We ran r2SCAN on Ni at the Σ5 (001) twist boundary in body-centred cubic Mo (area per solute atom of 0.99 nm²) (remark: not checked against measurements) and found that its energy change on moving the solute from a substitutional site in bulk Mo to the free-surface site where cleavage leaves it is -1.27 eV.